the gas-phase dissociation InMe2(hfac)⁺ → InMe(hfac) + CH3⁺, hfac: hexafluoroacetylacetonato
functional: ωB97M-V//ωB97X-D3(BJ)
remark: not checked against measurements
ΔE of dissociation at 0 K: 3.73 eV

α-cristobalite SiO2(101) with 4.9 single silanols per nm², C atom (in C7H15N2, which has no bond to the surface; bonded to 3 H and C; one of 2 alike) of reacted N,N'-dimethyl-2,4-pentanediimine (enamine) (turned into C7H15N2 (with H from the slab, with no bond to the surface)), coverage 0.61 per nm²
functional: r²SCAN+rVV10
remark: other products may be lower
shortest C–H bond: 1.08 Å
longest C–H bond length: 1.09 Å
bond distance R(C–C): 1.49 Å
Δz above the uppermost heavy atom of the adsorbate-free surface: 2.1 Å

gaseous Pt(PMe3), name: (trimethylphosphine)platinum
functional: ωB97M-V without VV10//ωB97X-D3(BJ)
molecular dipole moment: 2.13 D

bare monoclinic-phase HfO2 (-111) substrate, Si atom (bonded to N and 3 C; one of 2 alike) of intact adsorbed SiMe3(NHSiMe3), coverage = 0.76/nm2
functional: PBEsol ΔSCF on r²SCAN+rVV10 geometries
remark: its lab check passed, but had no case like this; at best metastable, as a reacted form is lower
Si 2p3/2 core ionization energy (relative to the vacuum level of the surface with no adsorbate, calibrated using one experimental peak): 106.32 eV

gaseous RuCpMe(CO)⁺, doublet, cation of: carbonyl(cyclopentadienyl)(methyl)ruthenium
functional: ωB97X-D3(BJ)
Hirshfeld spin population on the methyl ligand: 0.08
unpaired spin population on the carbon monoxide ligand from Hirshfeld analysis: 0.04

amorphous In-Ga-Zn-O (In:Ga:Zn = 2:1:1), O atom (bonded to 2 In, 1 Ga and 1 Zn at 1.87 to 2.24 Å), pristine, quenched model 7
functional: DFT-r2SCAN
remark: such values missed their lab check; a learned potential made the glass
¹⁷O QCC (C_Q): -2.68 MHz
quadrupolar asymmetry: 0.89

B in place of one Si atom 4.5 Å below the Si-terminated CoSi2(111) surface
functional: r²SCAN+rVV10 on rescaled rev-vdW-DF2 geometries
remark: the same calculation in rev-vdW-DF2 missed its lab check on pure metals; the thin clean slab is slightly more stable with its upper planes slid; a whole plane shifted sideways, so it may depend on the slab's size
ΔE for host + BH3(g) → host with B in place of one Si + 3/2 H2(g) + Si(s): 0.56 eV

subsurface B interstitial in Cu(111), energetically most favourable site 2.15–4.3 Å into the slab, at 2.0 B atoms per square nanometre
functional: rev-vdW-DF2
remark: this method missed its lab check on pure metals
solution energy of boron with respect to gaseous BH3 less 3/2 H2 (exothermic negative): 0.61 eV
energy difference ΔE with respect to B at the surface adsorption site: -0.36 eV

unsupported 8-cation-layer Hf0.5Zr0.5O2 (-101) slab cleaved from the monoclinic P21/c phase, alternate-plane Hf/Zr ordering, 1 O_ads (peroxo) per 35 Å² on each side
functional: one-shot HSE06 on r²SCAN+rVV10 orbitals and geometries
remark: not checked against measurements; the k-mesh can miss a band edge
ionization potential (IP) at the face with the higher vacuum level: 8.15 eV
ionisation energy on the lower-vacuum-level side: 6.99 eV
electron affinity referenced to the higher of the slab's two vacuum levels: 3.39 eV
EEA on the low-vacuum-level side of the slab: 2.23 eV
theoretical band gap Eg (counting any surface states): 4.8 eV

non-crystalline Ta2O5 with 4.7 surface OH groups per square nanometer, reaction O-H* + MoO2Cl2 → O-MoOCl2(OH)* at a full inhibitor layer of trimethoxy(propyl)silane (bound by Si(nPr)(OMe)3 + H* → SiC5H13O2* + CH4O; 1.6 per nm²), 10 Pa gas pressure, 1.27 nm² cell
functional: transition-state theory on ωB97M-V//r²SCAN+rVV10
remark: not checked against measurements; one patch of a glass that a learned potential made; the slab has a lower form; with estimated vibrations
log10(k/s⁻¹) from the adsorbed state at 400 °C: 2.0

gas-phase silyl group transfer between ScBr3 and SiH2Cl2 producing Sc(SiHCl2)Br2 and HBr
functional: collision-limit rate theory on PBE0-D3(BJ)//ωB97X-D3(BJ)
remark: not checked against measurements; no saddle was found, and the real rate may be far lower
upper limit to log₁₀ k at 100 °C (high-pressure limit, k in cm³ molecule⁻¹ s⁻¹): -30.1
upper limit to log₁₀ k at 200 °C (high-pressure limit, k in cm³ molecule⁻¹ s⁻¹): -25.8
upper limit to log₁₀ k at 300 °C (high-pressure limit, k in cm³ molecule⁻¹ s⁻¹): -23.0
upper limit to log₁₀ k at 400 °C (high-pressure limit, k in cm³ molecule⁻¹ s⁻¹): -21.0

α-aluminum(III) oxide, aluminum-site iridium, overall spin moment 1 μB when the defect charge is -3, 0 μB when it is -4
functional: DFT-HSE06
remark: one charge is never the lowest (negative U); an unsure charge correction; one vibration describes it poorly; such values missed their lab check
HR factor, q = -3, starting at the q = -4 geometry: 56
ħΩ (charge -3, -3/-4 configuration coordinate): 29 meV
HR factor, q = -4, starting at the q = -3 geometry: 43
ħΩ (charge -4, -3/-4 configuration coordinate): 37 meV
emission bandwidth at 0 K for hole capture by a center of charge -4: 0.54 eV